When Si$_{0.51}$K$_{0.28}$B$_{0.16}$Li$_{0.05}$O$_{1.425}$ glass is calculated with r²SCAN+rVV10 (remark: a learned potential made the glass), the avg. bond length is 2.129 Å and the energy of formation is -2.75 eV per atom.